First-principles data

- ZrAgPdSn (F-43m): HISS (remark: doubtful) ΔH_mix relative to ZrPd2Sn (Fm-3m) and ZrAg2Sn (Fm-3m) -34.17 meV atom⁻¹
- Zr4Ag3Pd5Sn4 (P-43m): mBEEF (remark: doubtful: the cell and its end members may not have kept one structure) ΔH_mix relative to ZrPd2Sn (Fm-3m) and ZrAg2Sn (Fm-3m) -31.99 meV atom⁻¹